gaseous TiF3Cl, name: chlorotrifluorotitanium; ωB97M-V//ωB97X-D3(BJ); E(cation//cation) − E(cation//neutral) -0.64 eV; anion relaxation energy (E_relaxed − E_neutral geometry) -0.83 eV
amorphous InGaZnO4 of low density (5.24 g/cm³), O atom (bonded to 1 In and 2 Ga; 3.04 Å from the defect) at an O vacancy (charge +2; the missing O was bonded to 1 In and 2 Ga; nearest metals Ga at 1.9 Å, Ga at 2.0 Å, In at 2.6 Å, In at 3.0 Å and Zn at 3.5 Å); r2SCAN (remark: such values missed their lab check; a learned potential made the glass); C_Q(¹⁷O) 6.13 MHz; electric field gradient asymmetry parameter 0.29
Al2O3 glass, reaction Al-O + HCl → Al-Cl + H-O of one molecule with one Al-O bond, at a typical 1.83 Å bond making Al–O–Al angles of 98° and 107°, target Al bonded to 5 O, leaving O to 3 Al; r²SCAN on r²SCAN+rVV10 geometries (remark: the same calculation in r2SCAN+rVV10 missed its lab check on reaction energies; a learned potential made the glass; other bonds change too; the search is unsure in glasses with a metal; the molecule falls apart with no barrier; the attacked bond doesn't fully break); ΔE_rxn (vs. free molecule + empty glass, negative = favourable) 3.95 eV
zinc-blende GaP, P-site vacancy, charge -2, spin 1/2, about C2 symmetry, nucleus: P with 4 Ga at 2.35 to 2.56 Å, 2.56 Å from the atom with the most spin, mean of 2 alike; HSE06 (remark: this charge is never the stable one; the isotropic part lacks core polarization); A_iso(³¹P) 255 MHz; dipolar ³¹P hyperfine coupling T (A∥ = A_iso + 2T) 11.9 MHz
Nb (Im-3m), (100) cleavage, cleaved between atomic layers spaced 1.65 Å apart; RPBE on rescaled r²SCAN geometries (remark: not checked against measurements); relaxed cleavage energy (sum over both faces, 1×1 cell) 4.33 J/m^2; unrelaxed cleavage energy (total for both faces) 4.73 J/m^2; peak cohesive stress in unrelaxed cleavage, approximated by the stress at r2SCAN's peak-stress opening 26.0 GPa
a-Ga-Zn-O (cation ratio Ga:Zn = 1:2), O atom (bonded to 1 Ga and 3 Zn; 3.64 Å from the defect) at interstitial H (charge +1; as a hydroxyl; nearest metals Zn at 2.5 Å, Zn at 2.5 Å, Zn at 2.5 Å, Zn at 2.9 Å and Ga at 2.9 Å); r2SCAN (remark: not checked against measurements; a learned potential made the glass; without the cell's charged background, about 0.2 eV higher per unit of positive charge; with the core hole its sign may differ); ΔE_B(O 1s, initial state) with respect to the pristine-film O average 0.56 eV; ΔE_B(O 1s, initial state) with respect to the same site in the defect-free cell 0.01 eV
reaction TiN* → Ti* + N* on N/Ti-terminated TiN(100); harmonic transition-state theory on optB88-vdW//rev-vdW-DF2 (remark: the same calculation in rev-vdW-DF2 missed its lab check on barriers); 200 °C forward rate constant, log10(k/s⁻¹) -21.1; 300 °C forward rate constant, log10(k/s⁻¹) -15.2; 400 °C forward rate constant, log10(k/s⁻¹) -11.1; log10 of the reverse rate coefficient in s⁻¹ per surface site at 300 °C, for unit coverages of the reacting species 11.6
a free-standing (-111) film of 5 cation layers cut from monoclinic (P21/c) Hf0.5Zr0.5O2, Hf and Zr in alternate planes, 1×2 cell, bare; one-shot HSE06 on r²SCAN+rVV10 orbitals and geometries (remark: this method missed its lab check; the k-mesh can miss a band edge); depth of the bulk valence band maximum below the average of the two surface vacuum levels 7.95 eV
[Hf(OH)(H2O)7]3+ = [Hf(OH)2(H2O)6]2+ + H+ (aqueous); ωB97M-V/SMD//B3LYP-D4 with 12 explicit outer waters (remark: this method missed its lab check; the method's mean absolute error on like measurements is 1.6 log units); acid dissociation exponent at 25 °C 2.6; standard Gibbs free energy change for the reaction at 25 °C 14.7 kJ mol⁻¹
amorphous SiO2 with 4.1 OH per nm², reaction O-H* + SiH3Me → O-SiH2Me* + H2 (first ligand exchange), 1.45 nm² cell; r²SCAN+rVV10 (remark: one patch of a glass that a learned potential made); ΔZPE (adsorbed reactants → transition state) -0.11 eV; ΔZPE (separated reactants → transition state) -0.09 eV; zero-point vibrational energy (ZPVE) correction to the adsorption energy prior to reaction 0.03 eV; vibrational zero-point energy of the separated products relative to the separated reactants -0.18 eV
hydroxylated m-ZrO2(-111) surface (4.5 bridging OH/nm²), reaction [C4H10O3P]H* + Hf(NMe2)4 → [C4H10O3P]Hf(NMe2)3* + HNMe2 (Hf(NMe2)4 = tetrakis(dimethylamido)hafnium) at a full inhibitor layer of butylphosphonic acid (bound by BuPO3H2 + OH* → PC4H10O3* + H2O; 4.5 per nm²), in-plane cell area 1.33 nm², pressure of the gas 10 Pa; transition-state theory on r²SCAN+rVV10 (remark: not checked against measurements; a product has no bond to the surface, and might desorb; an unconfirmed saddle; other bonds change too; the reference layer relaxed to a lower form; the separated products may be too high; with estimated vibrations); log10 of the net rate per site in s⁻¹ at 150 °C, for this reaction in the absence of competing ones -2.3; log10 of the net rate per site in s⁻¹ at 250 °C, for this reaction in the absence of competing ones -2.9; log10 of the net rate per site in s⁻¹ at 350 °C, for this reaction in the absence of competing ones -3.3
gas-phase dissociative ionization e⁻ + InMe(OMe) → InMe + OCH3⁺ (rearranged) + 2 e⁻; r²SCAN-D4//ωB97X-D3(BJ) (remark: not checked against measurements); 0 K thermochemical threshold energy 9.34 eV